[DFT (PBEsol)] BrI4Na5 (space group I4/mmm), substitutional Te on the I site (TeI) (site 2 of 2), 1 in 12: calculated widest gap near the Fermi level = 2.846 eV, calculated gap between filled and empty levels = 0.000 eV
[r2SCAN+rVV10] Al4Co2CuNi (space group Amm2), neutral N interstitial (N_i), 32-atom cell: density of states within about 0.4 eV of the Fermi level = 0.455 states/eV per atom
[hybrid DFT (HSE06)] Pb5SnS4Se2 (space group P-3m1), (10-10) surface, 3.6 Å film: calculated smallest direct gap = 1.436 eV
[TASK] Ca6ZrSe8 (space group Fm-3m), neutral Ca interstitial, 30-atom cell: largest spin moment on one atom = 0.806 μB